Computed values

formula & system & functional & remark & result \\
\hline
hydroxylated low-quartz SiO₂(0001) with 9.7 geminal Si-OH per nm² & etch step (*O)2Si(OH)2 + HF(g) + NH3(g) → (*O)SiF(OH)2 + *OH + NH3(g) (HF breaking the Si-O back bond, with NH3 as the proton's relay), periodic surface cell, 1.44 nm² in area & transition-state theory on r2SCAN+rVV10 & this method missed its lab check on barriers; a lower path may exist; the products lie above the transition state & common logarithm of the elementary-step rate constant in s⁻¹ at 25 °C, referenced to the adsorbed state -11.8; common logarithm of the elementary-step rate constant in s⁻¹ at 250 °C, referenced to the adsorbed state -1.8; common logarithm of the elementary-step rate constant in s⁻¹ at 600 °C, referenced to the adsorbed state 3.4 \\
H/Si(110) at a coverage of one H on every top-layer Si atom & etch step (*Si)(*SiH)2Si(OH) + H2O(g) + NH3(g) → (*Si)(*SiH)Si(OH)2 + *SiH2 + NH3(g) (H2O breaking the Si-Si chain bond, with NH3 as the proton's relay), simulation box with 1.25 nm² in-plane area & transition-state theory on rev-vdW-DF2//r2SCAN+rVV10 & r2SCAN+rVV10 missed its lab check on barriers & decadic logarithm of the barrier-crossing rate constant in s⁻¹ from the adsorbed state at 25 °C -23.6; decadic logarithm of the barrier-crossing rate constant in s⁻¹ from the adsorbed state at 250 °C -8.9; decadic logarithm of the barrier-crossing rate constant in s⁻¹ from the adsorbed state at 600 °C -1.0 \\
otherwise H-covered Si(001)-2×1 with rebonded SB steps & reaction CH3* + H* → CH4(g) (recombinative desorption) at the two atoms of the upper terrace's last dimer (Si-CH3 and Ge-H), 4.73 nm² cell & transition-state theory on HSE06-D3(BJ)//r2SCAN+rVV10 with a CCSD(T) cluster correction & r2SCAN+rVV10 missed its lab check on barriers & log₁₀ of the first-order rate constant for barrier crossing at 400 °C, in s⁻¹ -6.7; log₁₀ of the first-order rate constant for barrier crossing at 600 °C, in s⁻¹ -2.0; log₁₀ of the first-order rate constant for barrier crossing at 800 °C, in s⁻¹ 0.9; log₁₀ of the first-order rate constant for barrier crossing at 1000 °C, in s⁻¹ 2.9 \\